## tetragonal NaCaBi2 in P4/mmm, No. 123, (100) surface
DFT-r2SCAN results
WF: 3.4 eV